{"formula": "Cd3PbSe2TeS", "sg": "No. 42", "xc": "WC", "remark": "doubtful: it includes the strain energy of another functional's geometry", "enthalpy of formation [eV/atom]": -0.43}
{"formula": "Sc4CNO2(100) slab", "sg": "No. 139", "case": "4.5 Å thick layer", "xc": "vdW-DF-C09", "computed energy band gap [eV]": 0.00}
{"formula": "Al4GaBN6", "sg": "No. 143", "case": "O_N (site 1 of 4), site fraction 1/18", "xc": "rSCAN", "remark": "doubtful: it includes the strain energy of another functional's geometry", "energy of substitution [eV]": -0.28}
{"formula": "AlZn2Pd3Zr3", "sg": "No. 38", "case": "neutral v_Zr (site 2 of 2), 27-atom cell, chemical potentials of the pure elements", "xc": "HSE06", "remark": "doubtful: it includes the strain energy of another functional's geometry", "formation enthalpy [eV]": 3.19}
{"formula": "9R Li", "sg": "R-3m", "case": "(0001) surface, 5.0 Å film", "xc": "HSE06", "remark": "doubtful: it includes the strain energy of another functional's geometry", "γ_surf [J m-2]": 0.51}
{"formula": "C14 Laves phase EuMg2(10-10) slab", "case": "10.8 Å thick layer", "xc": "PBEsol", "remark": "doubtful", "D(E) averaged from about 0.2 eV below to about 0.2 eV above E_F [states/eV per atom]": 1.112}
{"formula": "HfTiTaPd", "sg": "P4mm", "xc": "WC", "D(E) averaged from about 0.2 eV below to about 0.2 eV above E_F [states/eV per atom]": 0.893, "⟨v_F⟩ [10⁵ m/s]": 3.824}
{"formula": "Cd4HgTe5", "sg": "Cm", "case": "(010) surface, 6.9 Å film", "xc": "HSE06", "ionisation energy [eV]": 5.65}
{"formula": "Pt5Ni4", "sg": "I4/mmm", "case": "(110) surface, 22.7 Å film", "xc": "PET-OMat-S (machine-learned potential)", "γ_surf [J m-2]": 1.97}
{"formula": "Pd2Ca3", "sg": "No. 148", "case": "neutral Pd_Ca (10-fold site), cell size N_atoms = 30", "xc": "r2SCAN", "D(E) averaged from about 0.4 eV below to about 0.4 eV above E_F [states/eV per atom]": 0.410}
{"formula": "Te2As2Se", "sg": "No. 166", "xc": "rVV10", "elastic constant C33 [GPa]": 43.14, "elastic constant C44 [GPa]": 20.69, "polycrystalline Poisson's ratio ν (Hill average)": 0.251}
{"formula": "SrRbCsSe2O8", "sg": "No. 160", "xc": "r2SCAN", "volume [Å³ per atom]": 17.2}
{"formula": "scandium sesquitelluride", "sg": "No. 167", "xc": "AM05", "remark": "doubtful", "electron effective mass m* [m₀]": 0.23}
{"formula": "half-Heusler PtTiGe", "case": "Nb_Ti, site fraction 1/8", "xc": "PBEsol", "computed maximum gap around the Fermi energy [eV]": 0.888, "computed energy gap between occupied and unoccupied states [eV]": 0.000}
{"formula": "Ag3Te2", "sg": "P-421m", "case": "(001) surface, 10.2 Å film", "xc": "AM05", "remark": "doubtful: it includes the strain energy of another functional's geometry", "γ_surf [J m-2]": 0.27}
{"formula": "PbPdYb(10-10) slab", "sg": "No. 189", "case": "13.5 Å thick layer", "xc": "PBEsol", "remark": "doubtful", "D(E) averaged from about 0.2 eV below to about 0.2 eV above E_F [states/eV per atom]": 3.172}
{"formula": "CuNi2(101) slab", "sg": "No. 141", "case": "10.3 Å thick layer", "xc": "r2SCAN", "γ_surf [J m-2]": 2.34}
{"formula": "Ti4InSnC2", "sg": "P-6m2", "case": "(11-20) surface, 6.2 Å film", "xc": "PBEsol", "γ_surf [J m-2]": 2.37}
{"formula": "GaIn2Sc2N5(010) slab", "sg": "No. 71", "case": "6.8 Å thick layer", "xc": "optB88-vdW", "remark": "doubtful: it includes the strain energy of another functional's geometry", "γ_surf [J m-2]": 1.05}
{"formula": "AlAg2Ba", "sg": "No. 194", "case": "In_Ag, site fraction 1/16", "xc": "HSE06", "D(E) averaged from about 0.4 eV below to about 0.4 eV above E_F [states/eV per atom]": 0.465}
{"formula": "Hg2Cd3Se2Te3(010) slab", "sg": "No. 8", "case": "6.7 Å thick layer", "xc": "r2SCAN+SOC", "remark": "doubtful: it includes the strain energy of another functional's geometry", "γ_surf [J m-2]": 0.25}
{"formula": "Au5Ag6Cu", "sg": "Immm", "xc": "PBEsol", "lowest zone-center optical phonon frequency (negative if imaginary) [cm-1]": 53.13}
{"formula": "ZrSeHI", "sg": "R3m", "case": "sheet, 1 layer", "xc": "HSE06+D3(BJ)", "remark": "doubtful", "ionisation energy [eV]": 4.99}
{"formula": "La2AsSe", "sg": "No. 123", "xc": "PET-MAD-S 1.6 (machine-learned potential)", "incompressibility [GPa]": 66}